Formula  Space group  System  Method  Result
Y6C3Se2S  C2/m  -  vdW-DF3-opt1  electronic density of states near the Fermi level (within about 0.4 eV) 0.146 states/eV per atom; Y$_2$CS–Y$_2$CSe mixing energy (R$\bar{3}$m endmembers as reference) 5.200 meV per atom
WMo2C3  Amm2  -  PBEsol  electron-phonon resistivity at 300 K 9.3 micro-ohm cm
Ca2HfS4  I4/mmm  -  r²SCAN  threshold energy for strong absorption (10 per micrometer) 2.377 eV; power reflection coefficient at 589 nm 26.98 %; 589 nm refractive index 3.154; extinction coefficient k at 589 nm 0.146; 193 nm refractive index 1.921; extinction coefficient k at 193 nm 1.267
rhombohedral Ca$_2$LaNbO$_6$  R3  (0001)-plane biaxial strain: +2%, cell clamped out of plane  r2SCAN+rVV10  E$_{strained}$ − E$_{unstrained}$ 11.57 meV per atom; average in-plane normal stress (+ tensile, − compressive) 6.205 GPa